First-principles data

AlLa₃MgS₇ (P6₃, no. 173), Al-site vacancy, under the most favorable growth conditions for the defect by r2SCAN with HSE06 band edges (remark: further charges may be stable) → defect formation energy at mid-gap 2.21 eV
(110)-oriented tetragonal PSn surface, PSn-terminated, with PSn beneath by r2SCAN → average surface stress (fxx + fyy)/2 (positive in tension) 0.4 N/m
(011)-oriented Mg₂Se₄Si surface (Pnma, no. 62), terminated by a half layer of MgSe₂, with Mg beneath, from the bulk band edges by r2SCAN → electron affinity 3.66 eV
CN₄Si₂ (Aea2, no. 41), substitutional Cr on the C site by HSE06 → zero-phonon line for hole capture in charge state -1 3.98 eV, reorganisation energy λ for hole capture by a centre of charge -1 1.85 eV, mean phonon energy of the q → q + 1 hole-capture transition with q = -1 71 meV, crossing-point barrier for nonradiative multiphonon hole capture by the center in charge state -1 0.61 eV, luminescence band maximum for radiative capture of a hole by the defect with charge -1 2.12 eV, PL band width W(300 K) for hole capture by the -1 state 0.91 eV
orthorhombic S₂Si (Ibam, no. 72), substitutional Ti on the Si site by r2SCAN+rVV10 with HSE06 band edges → (0/-1) thermodynamic transition level above the valence band edge 2.93 eV, (0/-1) thermodynamic transition level below the conduction band edge 0.91 eV
As₄CdIn₄Se (R3m, no. 160), substitutional O on the As site, Wyckoff 3a (0, 0, 0.05), at the chemical potential limit that most favors the defect by r2SCAN+rVV10 with HSE06 band edges → formation energy in the +1 charge state with the Fermi level at the valence band maximum 1.00 eV, formation energy in the 0 charge state with the Fermi level at the valence band maximum 1.43 eV
(001)-oriented F₆Li₂Sn surface (P4₂/mnm, no. 136), LiF₂-terminated, with SnF₂ beneath, from the bulk band edges by HSE06 → ionization potential (IP) 10.29 eV
cubic perovskite NbO₃Sr, neutral Nb-site vacancy, Nb-rich by r2SCAN → defect formation enthalpy ΔHf 1.31 eV
(111)-oriented D03 Ta₃W surface (Fm3̄m, no. 225), terminated by a half layer of Ta, with Ta and W beneath by r2SCAN → perpendicular relaxation of the outermost tantalum atoms away from the slab's central plane -0.34 Å
Gd0.5Bi1.5Sn2O7 (Fd-3m), random alloy by r2SCAN (remark: The cell didn't keep the structure that is given, since the atoms of one kind of site moved 0.29 Å together, so its values are those of a distorted form) → enthalpy of formation -1.92 eV atom⁻¹
B1 MgO, substitutional F on the O site by HSE06 (remark: at or just beyond a band edge in HSE06) → (+1/-1) thermodynamic transition level above the valence band edge 6.85 eV, (+1/-1) thermodynamic transition level below the conduction band edge -0.31 eV
(100)-oriented Ge₁₂Ni₁₉ surface (C2, no. 5), Ni₆Ge₃-terminated, with Ge beneath by r2SCAN → work function Φ 4.90 eV
Bi₂Te₀.₃₃₃Se₂.₆₆₇ (R3̄m, no. 166), randomly substituted solid solution by HSE06 → calculated Eg bowing factor 0.43 eV
(110)-oriented Ca₂PtRhZn surface (Imm2, no. 44), Zn-terminated, with Ca beneath by r2SCAN → work function Φ 3.44 eV
(011)-oriented Bi₂O₆Se surface (Ccce, no. 68), O-terminated, with Bi beneath, from the bulk band edges by HSE06 → ionization potential (IP) 7.26 eV
BN, interstitial Mo diffusion, zinc-blende, q=+2 by HSE06 (remark: this method missed its lab check) → migration energy for three-dimensional diffusion 1.77 eV
baddeleyite-type NOTa, small electron polaron by r2SCAN (remark: no self-trapped carrier was found) → EST 0.00 eV
(101̄0)-oriented F₆Na₂U surface (P3̄, no. 147), terminated by a half layer of Na, with 2 F beneath by r2SCAN+U → surface energy γ 0.50 J/m2
(101̄2)-oriented AlSe₃Si surface (P3̄1m, no. 162), terminated by a half layer of Se, with a half layer of Se, AlSi, a half layer of Se and 2 Se beneath, from the bulk band edges by HSE06 → electron affinity 3.88 eV
(0001)-oriented Cu₂P₂Zr surface (P3̄m1, no. 164), Cu-terminated, with P beneath by r2SCAN → surface energy γ 0.72 J/m2
La3CuGeSe7 (P63), Mg on Cu's site, in the growth that favours it most by r2SCAN+rVV10 with HSE06 band edges (remark: further charges may be stable) → defect formation energy at mid-gap 0.47 eV
HgBeSe2 (Pna21), Li on Hg's site, in the growth that favours it most by r2SCAN with HSE06 band edges (remark: further charges may be stable) → defect formation energy at mid-gap -0.11 eV
hexagonal La₂O₃, defect pair of substitutional Al on the La site and substitutional N on the O site by HSE06 (remark: shallow levels aren't counted) → lowest stable charge state q_min -1 e
Cd(CH4N2S)2(SCN)2·2H2O (P-1), H vacancy, site 2i at 0.07 0.38 0.34, in equilibrium with the phases into which the crystal would decompose by r2SCAN+rVV10 with HSE06 band edges (remark: further charges may be stable) → formation energy in the +1 charge state with the Fermi level at the valence band maximum 1.66 eV, formation energy in the 0 charge state with the Fermi level at the valence band maximum 2.08 eV, formation energy in the -1 charge state with the Fermi level at the valence band maximum 3.54 eV